Bi2S3 (C2/c) by rVV10 → ρ_calc 5.986 g/cc, average nearest-neighbor distance 2.823 Å, lattice parameter along the a axis 12.54 Å, unit-cell edge length b 7.181 Å, c 7.579 Å, conventional-cell β 123.3 °; vs measured: Bi2S3 (bismuthinite, stibnite type, Pnma): density 6.8081 g/cm³ (299 K, X-ray diffraction)
Hf2SnVSe8 (No. 156) by r2SCAN+rVV10 → ρ_calc 6.583 g/cc, average nearest-neighbor distance 2.642 Å, lattice parameter along the a axis 3.718 Å, c 24.40 Å, average distance from the V site to its 6 nearest neighbors 2.560 Å
AuB (P-3m1) by r2SCAN → ρ_calc 13.28 g/cc, average nearest-neighbor distance 1.997 Å, lattice parameter along the a axis 2.964 Å, c 6.832 Å, average distance from the Au site to its 4 nearest neighbors 2.672 Å
Al3BN4 (No. 160) by r2SCAN → ρ_calc 3.283 g/cc, average nearest-neighbor distance 1.762 Å, lattice parameter along the a axis 2.982 Å, c 29.11 Å, mean radius of the first coordination shell around the nitrogen site 1.820 Å
InAlB2SbP3 (No. 25) by r2SCAN → ρ_calc 4.226 g/cc, average nearest-neighbor distance 2.171 Å, lattice parameter along the a axis 3.613 Å, unit-cell edge length b 7.371 Å, c 5.579 Å, average distance from P to its 2 nearest neighbors 2.063 Å
NiCo3 (Pmmm) by r2SCAN → ρ_calc 9.128 g/cc, average nearest-neighbor distance 2.468 Å, lattice parameter along the a axis 2.469 Å, unit-cell edge length b 3.501 Å, c 4.956 Å, average distance from the Co site to its 12 nearest neighbors 2.474 Å
Cd2GaBiO6 (No. 146) by HSE06 → ρ_calc 8.217 g/cc, average nearest-neighbor distance 2.052 Å, lattice parameter along the a axis 5.489 Å, c 13.93 Å, average distance from the Ga site to its 6 nearest neighbors 2.013 Å
AuLaO2 (P63/mmc) by HSE06 → ρ_calc 9.518 g/cc, average nearest-neighbor distance 2.479 Å, lattice parameter along the a axis 3.714 Å, c 10.75 Å, average distance from the Au site to its 6 nearest neighbors 2.652 Å
Ba2Sr2ZnAu (No. 115) by r2SCAN → ρ_calc 4.811 g/cc, average nearest-neighbor distance 3.355 Å, lattice parameter along the a axis 5.583 Å, c 7.889 Å, average distance from Sr to its 4 nearest neighbors 3.420 Å, average distance from Ba to its 4 nearest neighbors 3.418 Å
W6PbGe2P3 (No. 35) by r2SCAN → ρ_calc 13.55 g/cc, average nearest-neighbor distance 2.534 Å, lattice parameter along the a axis 4.535 Å, unit-cell edge length b 13.61 Å, c 6.149 Å, average distance from Ge to its 14 nearest neighbors 2.985 Å
Nb2WZn (No. 123) by r2SCAN → ρ_calc 10.96 g/cc, average nearest-neighbor distance 2.779 Å, lattice parameter along the a axis 3.284 Å, c 6.110 Å, average distance from the W site to its 14 nearest neighbors 2.962 Å
TaAg2Ga3 (No. 99) by r2SCAN → ρ_calc 9.849 g/cc, average nearest-neighbor distance 2.814 Å, lattice parameter along the a axis 2.814 Å, c 12.90 Å, average distance from the Ga site to its 12 nearest neighbors 2.887 Å
LaNi2Si (No. 59) by r2SCAN → ρ_calc 6.763 g/cc, average nearest-neighbor distance 2.487 Å, lattice parameter along the a axis 3.992 Å, unit-cell edge length b 6.415 Å, c 5.454 Å, average distance from the La site to its 14 nearest neighbors 3.216 Å
SrCaAl4O8 (F-43m) by r2SCAN → ρ_calc 3.857 g/cc, average nearest-neighbor distance 1.993 Å, lattice parameter along the a axis 8.555 Å, average distance from the Al site to its 6 nearest neighbors 1.968 Å
YSc2Cu3O6 (No. 12) by HSE06 → ρ_calc 4.738 g/cc, average nearest-neighbor distance 1.914 Å, lattice parameter along the a axis 5.754 Å, unit-cell edge length b 9.969 Å, c 6.002 Å, conventional-cell β 108.6 °
LiIrS2 (No. 166) by HSE06 → ρ_calc 6.830 g/cc, average nearest-neighbor distance 2.457 Å, lattice parameter along the a axis 3.586 Å, c 17.25 Å, average distance from the Li site to its 6 nearest neighbors 2.672 Å
Cs3Cu3As2 (No. 166) by r2SCAN → ρ_calc 5.033 g/cc, average nearest-neighbor distance 2.871 Å, lattice parameter along the a axis 6.330 Å, c 21.09 Å, average distance from Cs to its 14 nearest neighbors 3.844 Å
HfTiSi (P-62m) by r2SCAN → ρ_calc 8.232 g/cc, average nearest-neighbor distance 2.646 Å, lattice parameter along the a axis 6.978 Å, c 3.651 Å, average distance from the Hf site to its 11 nearest neighbors 2.942 Å
Sr4SeS5 (Cm) by r2SCAN → ρ_calc 3.715 g/cc, average nearest-neighbor distance 2.680 Å, lattice parameter along the a axis 8.683 Å, unit-cell edge length b 7.871 Å, c 7.715 Å, conventional-cell β 90.93 °
Al2SnSe (No. 122) by r2SCAN → ρ_calc 3.882 g/cc, average nearest-neighbor distance 2.580 Å, lattice parameter along the a axis 5.968 Å, c 12.09 Å, average distance from the Se site to its 4 nearest neighbors 2.565 Å
TaPdAl (No. 107) by r2SCAN → ρ_calc 11.29 g/cc, average nearest-neighbor distance 2.660 Å, lattice parameter along the a axis 2.880 Å, c 11.15 Å, average distance from the Pd site to its 12 nearest neighbors 2.787 Å
Zn2NF (I41/amd) by r2SCAN → ρ_calc 6.171 g/cc, average nearest-neighbor distance 2.108 Å, lattice parameter along the a axis 4.131 Å, c 10.33 Å, average distance from the Zn site to its 5 nearest neighbors 2.117 Å
PbSn3S4 (No. 65) by r2SCAN → ρ_calc 5.737 g/cc, average nearest-neighbor distance 2.907 Å, lattice parameter along the a axis 8.273 Å, unit-cell edge length b 11.70 Å, c 4.137 Å, average distance from the S site to its 6 nearest neighbors 2.925 Å
Cd3SnTe4 (No. 121) by r2SCAN → ρ_calc 5.289 g/cc, average nearest-neighbor distance 2.879 Å, lattice parameter along the a axis 6.729 Å, c 13.40 Å, average distance from the Cd site to its 4 nearest neighbors 2.855 Å
Au4MnCu (No. 10) by r2SCAN → ρ_calc 15.46 g/cc, average nearest-neighbor distance 2.730 Å, average distance from Cu to its 12 nearest neighbors 2.787 Å, average distance from Mn to its 12 nearest neighbors 2.787 Å
Mo2Rh (No. 67) by r2SCAN → ρ_calc 10.82 g/cc, average nearest-neighbor distance 2.628 Å, lattice parameter along the a axis 3.270 Å, unit-cell edge length b 4.308 Å, c 12.85 Å, average distance from the Rh site to its 14 nearest neighbors 2.846 Å
CsKLi2O2 (Cm) by HSE06 → ρ_calc 3.317 g/cc, average nearest-neighbor distance 2.185 Å, lattice parameter along the a axis 11.17 Å, unit-cell edge length b 3.535 Å, c 6.530 Å, conventional-cell β 122.2 °
Pb3Zn2S2Se3 (No. 160) by r2SCAN → ρ_calc 6.893 g/cc, average nearest-neighbor distance 2.677 Å, lattice parameter along the a axis 4.039 Å, c 53.88 Å, average distance from the Zn site to its 6 nearest neighbors 2.806 Å
ZnIn2SnN4 (No. 25) by r2SCAN → ρ_calc 6.680 g/cc, average nearest-neighbor distance 2.067 Å, lattice parameter along the a axis 3.462 Å, unit-cell edge length b 6.939 Å, c 4.861 Å, average distance from In to its 4 nearest neighbors 2.161 Å
InGa3TeSe2S (No. 8) by r2SCAN+D3(BJ) → ρ_calc 4.960 g/cc, average nearest-neighbor distance 2.467 Å, lattice parameter along the a axis 16.86 Å, unit-cell edge length b 3.857 Å, c 6.689 Å, conventional-cell β 99.10 °
RbRhSe2 (No. 166) by r2SCAN → ρ_calc 5.962 g/cc, average nearest-neighbor distance 2.745 Å, lattice parameter along the a axis 3.880 Å, c 22.19 Å, average distance from the Rb site to its 6 nearest neighbors 3.357 Å
Cd3Be2S4Se (No. 160) by HSE06 → ρ_calc 4.370 g/cc, average nearest-neighbor distance 2.312 Å, lattice parameter along the a axis 3.877 Å, c 49.25 Å, average distance from the Be site to its 4 nearest neighbors 2.256 Å